Formula, System, Method, Remark, Result
amorphous gallium-zinc oxide (2:1 Ga:Zn), "Ga atom (bonded to 4 O; 2.96 Å from the defect) at an O vacancy holding one H (charge -1; as H on metal; the missing O was bonded to 2 Ga and 1 Zn; nearest metals Ga at 1.4 Å, Zn at 1.8 Å, Ga at 2.2 Å, Ga at 3.1 Å and Ga at 3.2 Å)", LAK on r2SCAN geometries, such values missed their lab check; a learned potential made the glass; metals trap two of the electrons, gallium-71 quadrupolar coupling C_Q 23.5 MHz
amorphous indium-gallium oxide (1:2 In:Ga), "Ga atom (bonded to 5 O at 1.87 to 1.98 Å), melt-quench model no. 5, without defects", r2SCAN meta-GGA, such values missed their lab check; a learned potential made the glass, gallium-71 quadrupolar coupling C_Q -16.7 MHz; η (EFG) 0.61
amorphous phase of In-Ga-Zn-O with 1:1:2 cation stoichiometry, "Ga atom (neighbours O at 1.81, 1.86, 1.87 and 1.88 Å; nearest metal Ga at 3.06 Å; 2.45 Å from the defect) at interstitial H (charge +1; as a hydroxyl; nearest metals Ga at 2.5 Å, Zn at 2.6 Å, Ga at 2.7 Å, In at 2.7 Å and In at 2.8 Å)", LAK on r2SCAN geometries, such values missed their lab check; a learned potential made the glass; includes a lasting rearrangement of the glass, gallium-71 quadrupolar coupling C_Q -11.5 MHz; η (EFG) 0.70
amorphous phase of In-Ga-Zn-O with 2:1:1 cation stoichiometry, "Ga atom (bonded to 4 O at 1.80 to 1.90 Å), melt-quench model no. 8, without defects", HSE06 on r2SCAN geometries, such values missed their lab check; a learned potential made the glass, gallium-71 quadrupolar coupling C_Q 23.4 MHz
amorphous phase of In-Ga-Zn-O with 2:1:2 cation stoichiometry, "Ga atom (bonded to 4 O; 3.94 Å from the defect) at an O vacancy holding one H (charge -1; as H on metal; the missing O was bonded to 2 In and 2 Zn; nearest metals In at 2.0 Å, Zn at 2.0 Å, In at 2.1 Å, Zn at 2.3 Å and Ga at 3.4 Å)", HSE06 on r2SCAN geometries, "such values missed their lab check; a learned potential made the glass; it may ionize in a larger cell; metals trap two of the electrons, and in HSE06 such forms are almost never as stable as charge +1", gallium-71 quadrupolar coupling C_Q 13.7 MHz
amorphous In-Ga-Zn oxide (In:Ga:Zn = 1:4:1), "Ga atom (bonded to 5 O at 1.84 to 2.22 Å), defect-free, quenched sample 4", HSE06 on r2SCAN geometries, such values missed their lab check; a learned potential made the glass, gallium-71 quadrupolar coupling C_Q -6.7 MHz
amorphous In-Ga-Zn oxide (In:Ga:Zn = 2:3:1), "Ga atom (bonded to 4 O at 1.86 to 1.90 Å), defect-free, quenched sample 3", r2SCAN meta-GGA, such values missed their lab check; a learned potential made the glass, gallium-71 quadrupolar coupling C_Q -11.7 MHz; η (EFG) 0.78
Ga2O3 in the amorphous phase, "Ga atom (bonded to 6 O at 1.93 to 2.08 Å), melt-quench model no. 8, without defects", r2SCAN meta-GGA, such values missed their lab check; a learned potential made the glass, gallium-71 quadrupolar coupling C_Q -7.7 MHz; η (EFG) 0.87
amorphous In-Ga oxide (In:Ga = 2:1), "Ga atom (neighbours O at 1.82, 1.86 and 1.90 Å; H at 1.53 Å; nearest metal In at 3.00 Å; 1.53 Å from the defect) at an O vacancy holding one H (charge -1; as H on metal; the missing O was bonded to 2 In and 2 Ga; nearest metals In at 1.6 Å, In at 2.0 Å, Ga at 2.2 Å, Ga at 3.0 Å and Ga at 3.3 Å)", HSE06 on r2SCAN geometries, "such values missed their lab check; a learned potential made the glass; it may ionize in a larger cell; metals trap two of the electrons, and in HSE06 such forms are almost never as stable as charge +1; includes a lasting rearrangement of the glass", gallium-71 quadrupolar coupling C_Q 25.3 MHz; η (EFG) 0.62
amorphous gallium-zinc oxide (1:1 Ga:Zn), "Ga atom (bonded to 4 O at 1.81 to 1.90 Å) (the highest in coupling of 3 such), melt-quench model no. 3, without defects", r2SCAN meta-GGA, such values missed their lab check; a learned potential made the glass, gallium-71 quadrupolar coupling C_Q 22.9 MHz; η (EFG) 0.46
amorphous phase of In-Ga-Zn-O with 1:3:6 cation stoichiometry, "Ga atom (bonded to 4 O at 1.84 to 1.90 Å), melt-quench model no. 8, without defects", HSE06 on r2SCAN geometries, such values missed their lab check; a learned potential made the glass, gallium-71 quadrupolar coupling C_Q 21.1 MHz
amorphous In-Ga oxide (In:Ga = 1:5), "Ga atom (bonded to 4 O; 2.31 Å from the defect) at an O vacancy holding two H (charge +2; as one H on metal and a hydroxyl; the missing O was bonded to 3 Ga; nearest metals Ga at 1.9 Å, Ga at 2.2 Å, Ga at 2.3 Å, In at 3.5 Å and Ga at 3.7 Å)", HSE06 on r2SCAN geometries, such values missed their lab check; a learned potential made the glass, gallium-71 quadrupolar coupling C_Q 29.0 MHz
amorphous phase of In-Ga-Zn-O with 3:1:1 cation stoichiometry, "Ga atom (bonded to 5 O; to 4 O without the defect; 2.74 Å from the defect) at interstitial H (charge -1; as a hydroxyl; nearest metals Ga at 2.5 Å, In at 2.7 Å, Ga at 2.7 Å, In at 2.9 Å and Ga at 3.1 Å)", r2SCAN meta-GGA, "such values missed their lab check; a learned potential made the glass; it may ionize in a larger cell; metals trap two of the electrons, and in HSE06 such forms are almost never as stable as charge +1; includes a lasting rearrangement of the glass", gallium-71 quadrupolar coupling C_Q 19.2 MHz; η (EFG) 0.23
amorphous InGaZnO4, "Ga atom (bonded to 4 O; 2.98 Å from the defect) at an O vacancy holding one H (charge -1; as H on metal; the missing O was bonded to 2 In and 2 Zn; nearest metals Zn at 1.8 Å, Zn at 2.0 Å, In at 2.1 Å, In at 2.6 Å and Zn at 3.8 Å)", LAK on r2SCAN geometries, "such values missed their lab check; a learned potential made the glass; it may ionize in a larger cell; metals trap two of the electrons, and in HSE06 such forms are almost never as stable as charge +1", gallium-71 quadrupolar coupling C_Q -20.4 MHz
amorphous phase of In-Ga-Zn-O with 1:3:2 cation stoichiometry, "Ga atom (bonded to 4 O; to 5 O without the defect; 1.99 Å from the defect) at an O vacancy (charge +2; the missing O was bonded to 1 In, 1 Ga and 2 Zn; nearest metals Ga at 2.0 Å, Zn at 2.1 Å, Zn at 2.5 Å, In at 2.7 Å and Ga at 3.5 Å)", LAK on r2SCAN geometries, such values missed their lab check; a learned potential made the glass; includes a lasting rearrangement of the glass, gallium-71 quadrupolar coupling C_Q -17.3 MHz
amorphous phase of In-Ga-Zn-O with 2:1:3 cation stoichiometry, "Ga atom (bonded to 4 O; 3.11 Å from the defect) at an O vacancy holding one H (charge -1; as H on metal; the missing O was bonded to 3 In; nearest metals In at 2.1 Å, In at 2.6 Å, In at 2.6 Å, Ga at 2.6 Å and Ga at 3.1 Å)", r2SCAN meta-GGA, "such values missed their lab check; a learned potential made the glass; the structure isn't a minimum in HSE06; it may ionize in a larger cell; metals trap two of the electrons, and in HSE06 such forms are almost never as stable as charge +1; the sign means little, as η is near 1", gallium-71 quadrupolar coupling C_Q 20.0 MHz; η (EFG) 0.91
amorphous gallium-zinc oxide (5:1 Ga:Zn), "Ga atom (bonded to 4 O at 1.80 to 1.88 Å), melt-quench model no. 5, without defects", HSE06 on r2SCAN geometries, such values missed their lab check; a learned potential made the glass, gallium-71 quadrupolar coupling C_Q 27.0 MHz
amorphous indium-gallium oxide (3:1 In:Ga), "Ga atom (bonded to 5 O; 2.43 Å from the defect) at an O vacancy (charge 0; the missing O was bonded to 3 In and 1 Ga; nearest metals In at 1.7 Å, In at 2.0 Å, Ga at 2.4 Å, In at 2.7 Å and In at 3.6 Å)", r2SCAN meta-GGA, such values missed their lab check; a learned potential made the glass, gallium-71 quadrupolar coupling C_Q 38.7 MHz; η (EFG) 0.02
amorphous In-Ga oxide (In:Ga = 1:1), "Ga atom (bonded to 4 O; to 5 O without the defect; 2.53 Å from the defect) at an O vacancy with one H 4.3 Å away (charge -1; as H on metal; the missing O was bonded to 1 In and 2 Ga; the metals nearest to the vacant site are Ga at 1.6 Å, Ga at 1.7 Å, In at 1.8 Å, Ga at 2.7 Å and Ga at 4.2 Å)", LAK on r2SCAN geometries, "such values missed their lab check; a learned potential made the glass; metals trap two of the electrons, and in HSE06 such forms are almost never as stable as charge +1", gallium-71 quadrupolar coupling C_Q -19.6 MHz
amorphous phase of In-Ga-Zn-O with 1:2:1 cation stoichiometry, "Ga atom (bonded to 4 O; 3.20 Å from the defect) at an O vacancy with one H 3.3 Å away (charge -1; as H on metal; the missing O was bonded to 2 Ga and 1 Zn; the metals nearest to the vacant site are In at 1.5 Å, Ga at 1.8 Å, Zn at 2.1 Å, In at 3.2 Å and Ga at 3.3 Å)", r2SCAN meta-GGA, "such values missed their lab check; a learned potential made the glass; metals trap two of the electrons, and in HSE06 such forms are almost never as stable as charge +1", gallium-71 quadrupolar coupling C_Q 9.6 MHz; η (EFG) 0.87
amorphous In-Ga-Zn oxide (In:Ga:Zn = 5:1:3), "Ga atom (bonded to 4 O; 2.49 Å from the defect) at interstitial H (charge +1; as a hydroxyl; nearest metals Ga at 2.5 Å, In at 2.6 Å, In at 2.6 Å, In at 2.9 Å and In at 3.1 Å)", r2SCAN meta-GGA, "such values missed their lab check; a learned potential made the glass; the sign means little, as η is near 1", gallium-71 quadrupolar coupling C_Q 19.6 MHz; η (EFG) 0.99
amorphous phase of In-Ga-Zn-O with 3:2:1 cation stoichiometry, "Ga atom (neighbours O at 1.84, 1.90, 1.93 and 1.95 Å; H at 1.69 Å; nearest metal Zn at 2.93 Å; 1.69 Å from the defect) at an O vacancy with one H 6.8 Å away (charge +1; as H on metal; the missing O was bonded to 2 In, 1 Ga and 1 Zn; the metals nearest to the vacant site are Zn at 1.9 Å, In at 1.9 Å, Ga at 2.3 Å, In at 2.5 Å and In at 3.4 Å)", HSE06 on r2SCAN geometries, such values missed their lab check; a learned potential made the glass; includes a lasting rearrangement of the glass, gallium-71 quadrupolar coupling C_Q -12.8 MHz; η (EFG) 0.73
amorphous phase of In-Ga-Zn-O with 3:1:2 cation stoichiometry, "Ga atom (bonded to 4 O; 3.54 Å from the defect) at an O vacancy holding two H (charge +2; as one H on metal and a hydroxyl; the missing O was bonded to 4 In; nearest metals In at 2.1 Å, In at 2.3 Å, In at 2.3 Å, In at 2.6 Å and Ga at 3.5 Å)", r2SCAN meta-GGA, such values missed their lab check; a learned potential made the glass, gallium-71 quadrupolar coupling C_Q 24.1 MHz; η (EFG) 0.16